DFT results

At the r2SCAN level, AgInSn [C2/m] shows a density of states within about 0.2 eV of the Fermi energy of 0.435 states/eV per atom. According to HSE06, Al4N2PAs [R3m] has a density of states within about 0.2 eV of the Fermi energy of 0.055 states/eV per atom. According to LDA (VWN), Nb2RuCo3 [R-3m] has a density of states within about 0.2 eV of the Fermi energy of 1.514 states/eV per atom. At the PBEsol level, Ni5Pd [P4/mmm] (without spin polarization) shows a density of states within about 0.2 eV of the Fermi energy of 2.844 states/eV per atom and a relative energy E_rel (FM-initialized state taken as zero) of 52.39 meV per Ni atom. According to r2SCAN+SOC, Hf2CrMn [Fm-3m] (-3% [111] uniaxial strain, lateral dimensions fixed) has a density of states within about 0.2 eV of the Fermi energy of 0.674 states/eV per atom, a max. atomic spin moment ms of 2.579 μB and a maximum on-site orbital magnetic moment (absolute value) of 0.088 μB. According to r2SCAN, LiScZrCoCu2Al3 [Pm] has a density of states within about 0.2 eV of the Fermi energy of 0.687 states/eV per atom, a polycrystalline shear modulus in the Voigt-Reuss-Hill approximation of 42.19 GPa, a VRH Young's modulus of 110.7 GPa, a polycrystalline Poisson's ratio ν (Hill average) of 0.312, a vL (polycrystal) of 5.666 km s⁻¹ and a transverse acoustic velocity vT in polycrystalline form of 2.959 km s⁻¹. According to SCAN+rVV10, Ca2SnPbAsP [P4mm] (+3% biaxial strain in the (001) plane) has a density of states within about 0.2 eV of the Fermi energy of 0.254 states/eV per atom. According to PBEsol, Nb3Cr2Mo4 [P-3m1] (constrained to the Nb3W2Mo4 lattice) (remark: doubtful) has a density of states within about 0.2 eV of the Fermi energy of 0.664 states/eV per atom. At the r2SCAN level, RhPdO2 delafossite shows a density of states within about 0.2 eV of the Fermi energy of 0.147 states/eV per atom and a mean Fermi speed of 5.769 10⁵ m/s. At the r2SCAN level, U2Pt2In [P4/mbm] (remark: not the ground state) shows a density of states within about 0.2 eV of the Fermi energy of 1.184 states/eV per atom, a spin polarization near EF of 43.29 % and a max. atomic spin moment ms of 2.287 μB. At the r2SCAN level, PtCu3 [Pm-3m] shows a density of states within about 0.2 eV of the Fermi energy of 0.427 states/eV per atom. At the MS-PBEl level, FeRu4In5 [P4/mmm] (at 5 GPa) shows a density of states within about 0.2 eV of the Fermi energy of 0.732 states/eV per atom, a spin polarization near EF of -14.07 % and a max. atomic spin moment ms of 2.417 μB. At the SG4 level, Ti3Ru2Cu [P4/mmm] (+2.4% [001] uniaxial strain, lateral dimensions fixed) shows a density of states within about 0.2 eV of the Fermi energy of 0.702 states/eV per atom, a strain-induced change in total energy of 5.777 meV per atom and a tension-positive uniaxial stress of 5.737 GPa. According to AM05+SOC, Hf2VS6 [R-3] (remark: doubtful) has a density of states within about 0.2 eV of the Fermi energy of 0.508 states/eV per atom. According to mBEEF, FeCoPt [P63/mmc] has a density of states within about 0.2 eV of the Fermi energy of 0.296 states/eV per atom, a spin polarization near EF of -4.48 % and a max. atomic spin moment ms of 3.064 μB. According to HSE06, CaLuSeS [P4mm] has a density of states within about 0.2 eV of the Fermi energy of 0.242 states/eV per atom. According to HSE06, molybdenum diphosphide (MoP2) [Cmc21] (at a pressure of 3 GPa) has a density of states within about 0.2 eV of the Fermi energy of 0.114 states/eV per atom. At the LDA level, BaLi2Si [P63/mmc] shows a density of states within about 0.2 eV of the Fermi energy of 0.291 states/eV per atom. At the vdW-DF-C09 level, CrMn2Pt [Fm-3m] (remark: doubtful) shows a density of states within about 0.2 eV of the Fermi energy of 0.976 states/eV per atom, a mean Fermi speed of 3.411 10⁵ m/s, a spin polarization near EF of -21.88 % and a max. atomic spin moment ms of 3.755 μB. At the r2SCAN level, NbRh2Fe [P4/mmm] shows a density of states within about 0.2 eV of the Fermi energy of 0.754 states/eV per atom, a mean Fermi speed of 3.240 10⁵ m/s, a spin polarization near EF of -57.66 %, a max. atomic spin moment ms of 3.218 μB and a μ_orb of the most magnetic element of 0.058 μB. At the OFR2 level, TaRhAuZn [I-4m2] shows a density of states within about 0.2 eV of the Fermi energy of 0.943 states/eV per atom and a mean Fermi speed of 2.293 10⁵ m/s. According to AM05, MgLa2CrO6 [R-3] has a density of states within about 0.2 eV of the Fermi energy of 0.527 states/eV per atom, a spin polarization near EF of 100 % and a max. atomic spin moment ms of 1.786 μB. At the rMS-RPBEl level, HfMnCoRh [F-43m] (-0.5% uniaxial strain parallel to [001]) shows a density of states within about 0.2 eV of the Fermi energy of 0.382 states/eV per atom, a mean Fermi speed of 4.161 10⁵ m/s, a spin polarization near EF of 61.24 % and a max. atomic spin moment ms of 3.813 μB. According to r2SCAN, Rh4Zn3P [I4/mmm] has a density of states within about 0.2 eV of the Fermi energy of 0.242 states/eV per atom.